{"formula": "MoVSe4", "sg": "P-6m2", "xc": "r²SCAN", "net moment [μB/atom]": 0.17}
{"formula": "Fe2Pd", "sg": "Fd-3m", "xc": "optB86b-vdW", "net moment [μB/atom]": 1.64}